HSE06 ΔSCF on r2SCAN geometries gives the complex formed by a zirconium substitutional on hafnium and a lutetium substitutional on hafnium in monoclinic hafnium oxide (charge -1, atom: Lu with 7 O at 2.15 to 2.33 Å, part of the defect) (remark: such values missed their lab check, which had only other elements) a Lu 4d BE shift referenced to the lutetium-on-hafnium defect with charge -1 of 0.03 eV.